tin disulfide (Pbcn) by GGA-PBE → volumetric mass density 4.367 g cm⁻³, average distance from each atom to its closest neighbor 2.555 Å, lattice constant a 5.930 Å, unit cell dimension b 7.288 Å, unit cell dimension c 6.434 Å, average nearest-neighbor distance around S (CN = 3) 2.604 Å [observed: SnS2 (berndtite, P-3m1): density = 4.5 g/cm³ (synthetic)]
LaNb$_{2}$O$_{8}$Y (C2), neutral O vacancy (site 2 of 4), 24-atom cell by GGA-PBEsol → calculated largest energy gap near the Fermi level 2.543 eV, calculated occupied-unoccupied gap 0.855 eV
CHfNTi (R-3m) by r²SCAN → density of electronic states g(E) within roughly 0.4 eV on either side of the Fermi level 0.293 states/eV per atom
GePd$_{2}$Si (P2$_{1}$) by PET-MAD-S 1.6 (machine-learned potential) → V/N 15.3 Å3/atom
AlAs$_{3}$Ga$_{2}$In$_{3}$P$_{3}$ (10-10) (P31m), 6.2 Å film by r²SCAN (remark: doubtful: the step to a band edge, which was taken from another method's bands, may not hold here) → calculated bandgap energy 1.15 eV
theta-alumina (100) (C2/m), 5.8 Å film by PBE+D3 → CBM depth below vacuum 2.66 eV [observed: Al2O3 (amorphous): electron affinity = 3 eV]
Nb$_{2}$NiS$_{5}$ (Cmcm), two-dimensional crystal, 1 layer by PBE+D3(BJ) → workfunction 5.57 eV
cadmium gallate spinel, Zn incorporated on the Ga sublattice, 1 in 8 by GGA-PBE → energy of substitution 2.70 eV
β-Si3N4 (P63/m), (0001) surface, 4.4 Å film by BLYP → VBM depth below vacuum 5.49 eV
AlGa$_{4}$NP$_{4}$ (Cm) by SevenNet-0 (machine-learned potential) → isotropic shear modulus μ (Hill approximation) 29.44 GPa, Hill Young's modulus E$_{H}$ 77.77 GPa, maximum phonon frequency at Γ (simulation cell) 394.5 1/cm, ΔH$_{mix}$ relative to Ga$_{4}$AlP$_{5}$ (Imm2) and Ga$_{4}$AlN$_{5}$ (Imm2) 162.1 meV/atom
orthorhombic NiGe (Pnma), (100) surface, 10.6 Å film by GGA-PBEsol → density of electronic states g(E) within roughly 0.2 eV on either side of the Fermi level 0.440 states/eV per atom
polar orthorhombic hafnium oxide (100) (Pca2$_{1}$), 10.4 Å film by LDA → VBM depth below vacuum 7.37 eV
ordered ZrS$_{0.5}$Se$_{0.5}$Te (P3m1, No. 156), Br dopant on a Te site (site 1 of 2), 1/8 substitution by LDA (remark: doubtful: it includes the strain energy of another functional's geometry) → energy of substitution -1.53 eV
Ga$_{3}$Zr (C2/m), neutral Zr vacancy, 32-atom cell, Zr-rich by SevenNet-0 (machine-learned potential) → E$_{f}$ 2.27 eV
NiPtSi$_{2}$ (010) (Pmc2$_{1}$), 11.5 Å film by GGA-PBE (remark: doubtful: it includes the strain energy of another functional's geometry) → surface energy per unit area 2.09 J/m2
Cl$_{3}$K$_{2}$Na (P-3m1), Se incorporated on the Cl sublattice (next to 6 K), 1 in 12 by GGA-PBEsol → lattice constant a 4.244 Å, unit cell dimension c 10.74 Å, mean dopant–neighbour distance over the 6 closest atoms 3.199 Å, volumetric strain based on volume per atom 1.644 %